Simulation summary

## alpha-quartz SiO2 in P3221, C on O's site next to interstitial K, in its lowest form at each charge
DFT (r2SCAN) results
remark: not checked against measurements
(+1/0) thermodynamic transition level above the valence band edge: 2.59 eV

## MgZnO<sub>2</sub> in Pmc2<sub>1</sub>, no. 26, Y<sub>Zn</sub>, alloy with an ordered atomic arrangement
HSE06 + a hydrogenic model with r2SCAN's band mass results
remark: the host's gap may be too narrow; this method missed its lab check
(+1/0) thermodynamic transition level above the valence band edge: 3.78 eV
donor ionization energy (+1/0): 0.08 eV

## HfZrO<sub>4</sub> in Pc, no. 7, (Si<sub>Hf</sub>–V<sub>O</sub>) defect complex, 2Hf+1Zr-coordinated O site (mean 2.11 Å), net spin polarization 1 μB in the -1 charge state and 0 μB in the -2 charge state
DFT (r2SCAN) results
remark: it has rearranged away from the named sites; this method missed its lab check
(-1/-2) thermodynamic transition level above the valence band edge: 4.03 eV
(-1/-2) thermodynamic transition level below the conduction band edge: 0.44 eV

## HfO<sub>2</sub> in Pca2<sub>1</sub>, no. 29, Sc<sub>Hf</sub>, overall spin moment 2 μB when the defect charge is +1, 1 μB when it is 0
HISS results
remark: the same atoms are lower as another defect; the host itself traps this carrier about as well; this method missed its lab check
(+1/0) thermodynamic transition level above the valence band edge: 1.04 eV
donor ionization energy (+1/0): 5.93 eV

## S-site Mg in free-standing 2H-WS<sub>2</sub> single layer
dielectric-dependent range-separated hybrid r2SCAN results
remark: such values missed their lab check
(+2/+1) thermodynamic transition level above the valence band edge: -0.10 eV
(+2/+1) thermodynamic transition level below the conduction band edge: 3.03 eV
vacuum-aligned ε(+2/+1): -6.53 eV
(+1/0) thermodynamic transition level above the valence band edge: 1.00 eV
donor ionization energy (+1/0): 1.93 eV
vacuum-aligned ε(+1/0): -5.43 eV

## single Fe atom adsorbed on a suspended 2H-MoTe<sub>2</sub> monolayer
dielectric-dependent range-separated hybrid r2SCAN results
remark: the defect holds the carrier little better than the perfect sheet does; the same atoms are lower as another defect; a charge is only barely stable; such values missed their lab check
acceptor ionization energy (0/-1): 1.79 eV
(0/-1) thermodynamic transition level below the conduction band edge: 0.11 eV
vacuum-aligned ε(0/-1): -3.61 eV

## beta-Ga<sub>2</sub>O<sub>3</sub> in C2/m, no. 12, Se<sub>O</sub>, O site with 3 Ga ligands, mean bond length 1.91 Å, net spin moment 0 μB when the charge is +2 and 1 μB when it is +1
DD-r2SCAN results
remark: one charge is never the lowest (negative U)
(+2/+1) thermodynamic transition level above the valence band edge: 2.52 eV
(+2/+1) thermodynamic transition level below the conduction band edge: 3.02 eV

## MgZnSe2 in P-4m2, Fe on Zn's site, an ordered alloy
r2SCAN+rVV10 with HSE06 band edges results
remark: less sure for a partly filled d or f shell; the host's gap may be too narrow; this method missed its lab check
(+1/0) thermodynamic transition level above the valence band edge: 1.05 eV
donor ionization energy (+1/0): 1.89 eV

## rutile SnO<sub>2</sub>, Sc<sub>Sn</sub>
DD-RSH-CAM results
remark: less sure for a partly filled d or f shell; the carriers may be the host's own; a charge may not be stable; the host's gap may be too wide; this method missed its lab check
(+1/0) thermodynamic transition level above the valence band edge: 1.53 eV
donor ionization energy (+1/0): 2.61 eV

## luzonite-type Ga<sub>3</sub>AlAs<sub>4</sub>, Ca<sub>Al</sub>, alloy with an ordered atomic arrangement
r2SCAN with HSE06 band edges + a polaron self-interaction correction results
remark: not converged with the cell's size; may be too deep; this method missed its lab check
acceptor ionization energy (0/-1): 0.32 eV
(0/-1) thermodynamic transition level below the conduction band edge: 1.35 eV

## Cr_Mo + H adatom pair in a suspended 2H-MoSe<sub>2</sub> monolayer
r2SCAN+rVV10 + spin-orbit coupling results
remark: the same atoms are lower as another defect; such values missed their lab check
(-1/-2) thermodynamic transition level above the valence band edge: 2.07 eV
(-1/-2) thermodynamic transition level below the conduction band edge: -0.61 eV
vacuum-aligned ε(-1/-2): -3.41 eV

## rutile GeO2 in P42/mnm, Co on Ge's site, net spin 0 μB at charge -1 and 1 μB at charge -2, in a metastable form at charge -2
hybrid DFT (HSE06) results
remark: a lower electronic state was found
(-1/-2) thermodynamic transition level above the valence band edge: 3.77 eV
(-1/-2) thermodynamic transition level below the conduction band edge: 0.01 eV

## cubic Dy2O3, Au on Dy's site, on the 24d site with 6 O neighbours at a mean 2.28 Å
hybrid DFT (HSE06) results
remark: spin-orbit coupling matters here, and is left out; less sure for a partly filled d or f shell; the host's gap may be too narrow
(0/-2) thermodynamic transition level above the valence band edge: 2.79 eV
(0/-2) thermodynamic transition level below the conduction band edge: 2.68 eV

## 1T-SnSe<sub>2</sub> (monolayer, free-standing), defect: Pt adatom
dielectric-dependent range-separated hybrid r2SCAN results
remark: the adatom has sunk in, nearly as a split interstitial; such values missed their lab check
(+2/+1) thermodynamic transition level above the valence band edge: 0.56 eV
(+2/+1) thermodynamic transition level below the conduction band edge: 1.80 eV
vacuum-aligned ε(+2/+1): -6.48 eV
(+1/0) thermodynamic transition level above the valence band edge: 1.02 eV
donor ionization energy (+1/0): 1.34 eV
vacuum-aligned ε(+1/0): -6.03 eV

## rhombohedral Sb<sub>2</sub>Te<sub>3</sub>, Pb<sub>Sb</sub>
DD-RSH-CAM + a hydrogenic model with r2SCAN's band mass results
remark: an unsure finite-size correction; spin-orbit coupling matters here, and is left out; this method missed its lab check
acceptor ionization energy (0/-1): 0.00 eV
(0/-1) thermodynamic transition level below the conduction band edge: 0.28 eV

## rhombohedral BaTiO<sub>3</sub>, Ru<sub>Ti</sub>
r2SCAN with HSE06 band edges results
remark: less sure for a partly filled d or f shell; a charge may not be stable; the host's gap is unsure
(+4/+3) thermodynamic transition level above the valence band edge: 0.47 eV
(+4/+3) thermodynamic transition level below the conduction band edge: 3.49 eV
(+3/+2) thermodynamic transition level above the valence band edge: 0.70 eV
(+3/+2) thermodynamic transition level below the conduction band edge: 3.26 eV
(+2/+1) thermodynamic transition level above the valence band edge: 0.91 eV
(+2/+1) thermodynamic transition level below the conduction band edge: 3.05 eV